Simulation summary

Compound  Case  Theory  Remark  Result
amorphous In-Ga oxide (In:Ga = 1:5)  Ga atom (bonded to 4 O; to 5 O without the defect; 2.20 Å from the defect) at an O vacancy holding one H (charge -1; as H on metal; the missing O was bonded to 3 Ga; nearest metals Ga at 2.0 Å, Ga at 2.2 Å, Ga at 2.2 Å, Ga at 3.4 Å and In at 3.5 Å)  LAK on r2SCAN geometries  such values missed their lab check; a learned potential made the glass; it may ionize in a larger cell; metals trap two of the electrons, and in HSE06 such forms are almost never as stable as charge +1; the sign means little, as η is near 1  quadrupole coupling C_Q of ⁷¹Ga 21.9 MHz
amorphous Ga-Zn oxide (Ga:Zn = 2:1)  Ga atom (bonded to 4 O; 2.42 Å from the defect) at interstitial H (charge -1; as a hydroxyl; nearest metals Ga at 2.4 Å, Ga at 2.4 Å, Ga at 2.6 Å, Ga at 2.9 Å and Ga at 3.0 Å)  LAK on r2SCAN geometries  such values missed their lab check; a learned potential made the glass; metals trap two of the electrons; includes a lasting rearrangement of the glass  quadrupole coupling C_Q of ⁷¹Ga 14.0 MHz
In-Ga-O in the amorphous phase (In:Ga at. ratio 1:2)  Ga atom (bonded to 5 O; 2.93 Å from the defect) at an O vacancy holding one H (charge -1; as H on metal; the missing O was bonded to 3 Ga; nearest metals Ga at 1.9 Å, Ga at 2.2 Å, Ga at 2.5 Å, Ga at 2.5 Å and Ga at 2.9 Å)  r2SCAN  such values missed their lab check; a learned potential made the glass; metals trap two of the electrons, and in HSE06 such forms are almost never as stable as charge +1; includes a lasting rearrangement of the glass  quadrupole coupling C_Q of ⁷¹Ga 12.0 MHz; field-gradient asymmetry η 0.65
In-Ga-Zn oxide (amorphous, 1:4:1 metal atomic ratio)  Ga atom (bonded to 4 O; 3.29 Å from the defect) at an O vacancy (charge 0; the missing O was bonded to 3 Ga; nearest metals Ga at 1.5 Å, Ga at 1.7 Å, Ga at 2.5 Å, Ga at 3.3 Å and Ga at 3.5 Å)  r2SCAN  such values missed their lab check; a learned potential made the glass  quadrupole coupling C_Q of ⁷¹Ga 24.1 MHz; field-gradient asymmetry η 0.23
a-Ga₂O₃  Ga atom (with a share of the trapped electrons; neighbours O at 1.89, 2.03, 2.04 and 2.10 Å; nearest metal Ga at 2.42 Å; 3.63 Å from the defect) at an O vacancy holding one H (charge -1; as H on metal; the missing O was bonded to 3 Ga; nearest metals Ga at 1.9 Å, Ga at 2.0 Å, Ga at 2.2 Å, Ga at 3.0 Å and Ga at 3.2 Å)  LAK on r2SCAN geometries  such values missed their lab check; a learned potential made the glass; metals trap two of the electrons  quadrupole coupling C_Q of ⁷¹Ga -37.1 MHz; field-gradient asymmetry η 0.65
amorphous Ga-Zn oxide (Ga:Zn = 5:1)  Ga atom (bonded to 4 O; 2.79 Å from the defect) at an O vacancy (charge +2; the missing O was bonded to 3 Ga; nearest metals Ga at 1.9 Å, Ga at 2.6 Å, Ga at 2.8 Å, Ga at 3.0 Å and Ga at 3.0 Å)  r2SCAN  such values missed their lab check; a learned potential made the glass; includes a lasting rearrangement of the glass  quadrupole coupling C_Q of ⁷¹Ga 17.9 MHz; field-gradient asymmetry η 0.70